DFT results

| Compound | System | Method | Remark | Thermodynamic charge-state transition energy (+1/0) from the valence band top of Si<sub>0.75</sub>Ge<sub>0.25</sub> [eV] |
|---|---|---|---|---|
| H at an O vacancy near the interface of SiO<sub>2</sub> with Si-strained Si<sub>0.75</sub>Ge<sub>0.25</sub>(001) | 0.4 Å into the amorphous SiO2 from interface 1 | HSE06 | one site in one model; its depth differs with its charge; this method missed its lab check | 0.39 |